First-principles data

CoTe (cobalt(II) telluride) (P4/nmm), 2D sheet, 1L nanosheet
functional: TASK
workfunction: 3.89 eV

FeCoNi3 (R3m), (11-20) surface, 4.9 Å film
functional: r2SCAN
workfunction: 4.36 eV

Ni4Rh(110) surface (I4/mmm), 5.4 Å thick layer
functional: HSE06
remark: doubtful: the run may have ended in a false, metastable or unconverged electronic or spin state
workfunction: 4.40 eV

CaGaZn3(100) surface (I4mm), 6.3 Å thick layer
functional: HISS
workfunction: 3.85 eV

Au2BiPd2, (100)-oriented film, ~14 Å thick, indexed on the ordered crystal's axes
functional: WC
workfunction: 4.81 eV

As5Sc4Ti, (100)-oriented film, ~8 Å thick ({310} of the parent cubic lattice)
functional: HSE06
workfunction: 3.96 eV

TaPtTe5 (Cmcm), sheet, 1 layer
functional: LDA
remark: doubtful
workfunction: 4.95 eV

BiFr3, (110)-oriented film, thickness of about 10 Å, with substitution of the outermost Fr by Cs
functional: PBEsol
workfunction: 2.32 eV